First-principles data

formula	case	theory	remark	result
Si(NHSiH$_3$)(NH$_2$)$_2$-NH$_2$ + H$_3$O⁺ acid hydrolysis reaction in water (Si–N cleavage, silicon nitride cluster model)	associative pathway, 3 additional explicit waters, etchant concentration 1 mol/L	ωB97M-V/SMD//B3LYP-D4	this method missed its lab check	G$_{rel}$ of the reactant complex (RC) at 25 °C, with the infinitely separated reactants set to zero -18.9 kJ mol⁻¹; free energy of the Si–O bond-forming transition state TS1 relative to the isolated reactants at 25 °C -4.6 kJ mol⁻¹; free-energy difference at 25 °C (first intermediate, an adduct, minus separated reactants) -8.1 kJ mol⁻¹; ΔG of the second intermediate vs. separated reactants (adduct, 25 °C) 3.4 kJ mol⁻¹; Int3 adduct free energy vs. free reactants (25 °C) -74.0 kJ mol⁻¹; Gibbs free energy of the fourth transition state (Si-N bond cleavage) relative to the separated reactants at 25 °C -49.0 kJ mol⁻¹
Mo(110) (clean surface)	reaction SiMe3(NEt2) → SiMe3* + NEt2* (SiMe3(NEt2) = (diethylamino)trimethylsilane), 10 Pa gas pressure, 1.12 nm² cell	transition-state theory on rev-vdW-DF2//r2SCAN+rVV10	this method missed its lab check on sticking probabilities; crowded by its periodic images; with estimated vibrations	log₁₀ of the net reaction rate per surface site (s⁻¹) at 150 °C, side reactions ignored 2.1; log₁₀ of the net reaction rate per surface site (s⁻¹) at 250 °C, side reactions ignored 1.0; log₁₀ of the net reaction rate per surface site (s⁻¹) at 350 °C, side reactions ignored 0.2; log₁₀ of the net reaction rate per surface site (s⁻¹) at 450 °C, side reactions ignored -0.4
bare monoclinic HfO2(-111)	surface Hf atom (bonded to 6 O, and to F of the adsorbate; 0.8 Å below the adsorbate-free surface's top heavy atom) beside reacted ClF3 (split into ClF (on O) and 2 × F (on Hf)), coverage 0.76 per nm²	r2SCAN ΔSCF on r2SCAN+rVV10 geometries	its lab check passed, but had no case like this; its calibration, in a metal, may not carry over; other products may be lower; less sure for a transition metal in a compound	Hf 4f7/2 core ionization energy (relative to the vacuum level of the surface with no adsorbate, calibrated using one experimental peak) 21.51 eV
bare cubic TaN(100), distorted	surface Ta atom (bonded to 5 N, and to N of the adsorbate; 0.5 Å below the adsorbate-free surface's top heavy atom; one of 2 alike) beside intact adsorbed NH2, coverage 0.65 per nm²	PBEsol ΔSCF on r2SCAN+rVV10 geometries	its lab check passed, but had no case like this; the thin slab distorts; the surface is metastable, as it has a lower form; the slab is probably too thin, so it may be 0.4 eV off	ΔE$_B$(Ta 4f7/2) relative to the substrate line -0.29 eV
pair of neutral H and Co atoms in vacuum	lowest-energy state found, separate α and β spatial orbitals	scalar-relativistic r2SCAN	-	S² expectation value at an internuclear distance of 0.6 Å 2.01; S² expectation value at an internuclear distance of 0.7 Å 2.01; S² expectation value at an internuclear distance of 0.8 Å 2.01; S² expectation value at an internuclear distance of 0.9 Å 2.01; S² expectation value at an internuclear distance of 1 Å 2.01; S² expectation value at an internuclear distance of 1.1 Å 2.01
polar orthorhombic (Pca21) HfO2 with Si on 6.25% of the cation sites	(001) film at 0% biaxial strain, one quasi-random Hf30Si2O64 cell	r2SCAN meta-GGA	not checked against measurements	lattice constant a 5.298 angstrom; cell length b 4.997 angstrom; c-axis length 5.033 angstrom
gas-phase dissociative ionization e⁻ + PMe2(NEt2) → PMe2⁺ + NEt2 + 2 e⁻	-	B2GP-PLYP-D3(BJ)//ωB97X-D3(BJ)	not checked against measurements	thermochemical threshold at 0 K 10.81 eV
OH-terminated amorphous SiO$_2$ (4.1 OH nm⁻²)	reaction [C4H12NSi]* + Mo(C6H6)2 → [C4H12NSi]Mo(C6H6)* + C6H6 at a full inhibitor layer of bis(dimethylamino)dimethylsilane (bound by SiMe2(NMe2)2 + H* → SiC4H12N* + C2H7N; 2.1 per nm²), less one molecule per cell,, lateral cell area: 1.45 nm²	HSE06-D3(BJ)//r2SCAN+rVV10	not checked against measurements; a structure isn't fully relaxed; from a constrained structure, not a true saddle; one patch of a glass that a learned potential made; the reference layer relaxed to a lower form; the slab has a lower form	TS energy relative to separated reactants 2.14 eV
OH-terminated amorphous Al$_2$O$_3$ (7.2 OH nm⁻²)	reaction Mo(cht)(CO)3 → Mo(cht)(CO)2* + CO (Mo(cht)(CO)3 = tricarbonyl(cycloheptatriene)molybdenum) at a full inhibitor layer of (dimethylamino)trimethylsilane (bound by SiMe3(NMe2) + H* → SiC3H9* + C2H7N; 2.7 per nm²), less one molecule per cell,, 10 Pa gas pressure, 1.11 nm² cell	transition-state theory on ωB97M-V//r2SCAN+rVV10	not checked against measurements; an unconfirmed saddle; one patch of a glass that a learned potential made; the slab has a lower form; with estimated vibrations	E$_a$(from adsorbed state, 250 °C) in the Arrhenius rate law 1.54 eV; log k (base 10, k in s⁻¹) for the surface reaction from the adsorbed state at 250 °C -1.8; log10 of the back-reaction rate constant in s⁻¹ at 250 °C 2.2; base-10 logarithm of the reactive sticking coefficient, 250 °C -11.6
gas-phase dissociative ionization e⁻ + RhCp → Rh + Cp⁺ + 2 e⁻	-	ωB97M-V//ωB97X-D3(BJ)	not checked against measurements; a ground state's spin is unsure; an atom's spin-orbit lowering may be too small	thermochemical threshold at 0 K 11.61 eV
gaseous Zr(NH2)2	name: diamidozirconium	PBE0-D3(BJ)//ωB97X-D3(BJ)	not checked against measurements	vertical detachment energy (VDE) of the anion 0.45 eV
β-Si3N4(0001) with 6.0 NH2 and 6.0 NH per nm²	band of the bend of NH bonded to two Si (one mode per cell) at the reacting site after the step N-H* + SiMe3Cl → N-SiMe3* + HCl, 1.5 nm² cell	DFT (PBEsol)	not checked against measurements; the product may have lower forms; rough, from few k-points	total in-plane IR intensity per cell (both components added) 46 km/mol